Crystal & Space group & Theory & net spin moment [μB/atom] \\
\hline
KPbPu2Cl8 & P2/m & r2SCAN+U & 0.92 \\
Rb3K3CrCl8 & C2/m & r2SCAN+U+rVV10 & 0.27 \\
Fe₄HfY & F4̄3m, #216 & r2SCAN & 1.17 \\
Ni₄Co & I4/m, #87 & r2SCAN & 0.95 \\